DFT results

At the HSE06 level, InCo2Nb2 (space group P4/mbm) shows a mean density of states in a window of roughly ±0.2 eV centred on EF of 0.556 states/eV per atom.
According to GGA-PBEsol, a B_i (q = 0) center in CrNb2 (space group I4/mmm) (27-atom cell, Nb-rich) has a defect formation enthalpy ΔHf of 0.22 eV.
At the PET-OMAD-S (machine-learned potential) level, an In_Al center (site 1 of 3) in Al4Au3MgCa2 (space group C222) (1 in 12) shows a substitutional energy of 0.57 eV.
At the GGA-PBEsol level, the (11-20) surface of ordered LaP0.5As0.5 (space group R-3m) (6.4 Å film) shows a specific surface energy of 1.33 J/m2.
At the B1WC level, a Zr_Ag center in chalcopyrite silver aluminium selenide (space group I-42d) (1 in 10) (remark: doubtful: the moment doesn't fit the electron count, so bands are partly filled on this k-mesh) shows a calculated widest band gap in the vicinity of the Fermi level of 1.718 eV, a calculated HOMO-LUMO gap of 0.000 eV, a total spin moment ms of the cell of 2.75 Bohr magnetons and a largest local magnetic moment (spin contribution) of 1.292 Bohr magnetons. Measurements on undoped AgAlSe2 (chalcopyrite, I-42d) find a band gap of 2.55 eV.
At the AM05 level, a neutral Ge-on-Pt antisite (5-fold site) in La2Pt3InGe4 (space group P-4m2) (30-atom cell, from the pure elements) (remark: doubtful: it includes the strain energy of another functional's geometry) shows a defect formation enthalpy ΔHf of 1.74 eV.
At the GGA-PBEsol level, P substituting for O (1-fold site) in ZnSeO3 (space group Pnma) (4.17% P) shows a total spin moment ms of the cell of 1 Bohr magnetons and a largest local magnetic moment (spin contribution) of 0.373 Bohr magnetons.
According to HSE06, a Cd_Ti center in epsilon-dititanium nitride (1 in 16) has a mean density of states in a window of roughly ±0.4 eV centred on EF of 0.391 states/eV per atom.
At the r2SCAN-L level, ScRa2SbO6 (space group Fm-3m) shows an average volume per atom of 14.5 A^3/atom.
At the HSE06 level, AgNiCoAl (space group Pmmm) (remark: doubtful: it relaxed to a cell whose proportions differ from the given one's by over 8%) shows an average volume per atom of 13.6 A^3/atom.
According to r²SCAN, As substituting for N (site 2 of 2) in MgSc3N (space group P1) (1 in 6) has a lattice parameter a of 3.286 Å, a b-axis lattice constant of 5.727 Å, a c-axis length of 10.78 Å, an avg. dopant–NN distance (6 neighbors) of 2.506 Å and a lattice volume change on a per-atom basis of 5.009 %.
According to HSE06, SrAg5 (space group F-43m) has a mean density of states in a window of roughly ±0.4 eV centred on EF of 0.350 states/eV per atom.